First-principles data

1. CoNiIn2 in P4/mmm: MACE-MPA-0 (machine-learned potential) elastic constant C44 71.57 GPa, isotropic Poisson ratio (VRH) 0.329, polycrystalline longitudinal sound velocity 4.468 km s⁻¹, transverse wave speed c_T in a polycrystalline solid 2.253 km s⁻¹, Debye temperature Θ_D from the average sound velocity 302.0 K
2. MgCd4O5 in I-4: MACE-MPA-0 (machine-learned potential) elastic constant C44 37.10 GPa